{"compound": "zinc blende ZnO with Na on 8.33% of the cation sites and Al on 8.33% of the cation sites", "system": "stress-free, one quasi-random Zn40Na4Al4O48 cell", "method": "HSE06 on r2SCAN+rVV10 geometries", "remark": "not checked against measurements", "energy difference from the wurtzite phase, E − E_wurtzite [meV per formula unit]": 4.5}
{"compound": "amorphous In-Zn-O with In:Zn = 1:2", "system": "In atom (neighbours O at 2.08, 2.09, 2.22 and 2.27 Å; nearest metal Zn at 2.97 Å; 1.92 Å from the defect) with the most spin in its sphere at an O vacancy with one H 3.9 Å away (charge 0; as H on metal; the missing O was bonded to 1 In and 3 Zn; the metals nearest to the vacant site are In at 1.9 Å, Zn at 1.9 Å, In at 2.4 Å, In at 2.6 Å and Zn at 3.2 Å)", "method": "LAK on r2SCAN geometries", "remark": "not checked against measurements; a learned potential made the glass; it may ionize in a larger cell; the isotropic part lacks core polarization; this form is never the stable one in HSE06", "a_iso(¹¹⁵In) [MHz]": 1737, "¹¹⁵In A-tensor principal value (smallest by absolute value) [MHz]": 1682, "principal ¹¹⁵In hyperfine coupling constant of intermediate magnitude [MHz]": 1690, "largest-magnitude eigenvalue of the In-115 hyperfine matrix [MHz]": 1839}
{"compound": "a-In–Ga–Zn–O with cation ratio In:Ga:Zn = 1:2:1", "system": "O atom (neighbours Ga at 1.79 Å (which has 3 O), Ga at 1.87 Å (4 O), Zn at 2.01 Å (4 O); 3.62 Å from the defect) at an O vacancy (charge +2; the missing O was bonded to 1 In, 1 Ga and 1 Zn; nearest metals In at 2.1 Å, Zn at 2.3 Å, Ga at 2.6 Å, Ga at 3.7 Å and Ga at 3.9 Å), 1 eV broadening, energy scale calibrated to ZnO's measured peak", "method": "LAK with a full core hole on r2SCAN geometries", "remark": "not checked against measurements; a learned potential made the glass", "O K-edge absorption cross section at the 1st of 2 peaks [Mb]": 0.98, "oxygen K-edge photoabsorption cross section at peak 2 of 2 [Mb]": 0.80}
{"compound": "ordered AlSb0.5As0.5", "space_group": "P-4m2", "system": "germanium substitutional on aluminum, an ordered alloy", "method": "HSE06", "shortest Ge–As bond length, q = +1 [Å]": 2.50, "off-center displacement of Ge (charge state +1) [Å]": 0.03, "shortest Ge–As bond length, q = 0 [Å]": 2.59, "off-center displacement of Ge (charge state 0) [Å]": 0.05}